Simulation summary

tetragonal Ca3PbS4 (I4/mmm) was studied in r2SCAN+rVV10 (remark: or more), where its hole effective mass in the heaviest direction equals 50 m0. tetragonal MnAlSi (P4/mmm) was studied in r2SCAN+rVV10 (remark: or more), where its hole effective mass in the heaviest direction equals 50 m0. monoclinic Pb3Hf2O9F2 (C2/c) was studied in r2SCAN+rVV10 (remark: or more), where its hole effective mass in the heaviest direction equals 50 m0. trigonal ScSnSe3 (P-31m) was studied in r2SCAN+rVV10, where its hole effective mass in the heaviest direction equals 1.03 m0, its VB1–VB2 splitting at the VBM equals 0.95 eV, its minimum energy spacing between the highest and second-highest valence bands near the band edge equals 0.41 eV and its splitting between the spin-up and spin-down valence band maxima equals 0.00 eV.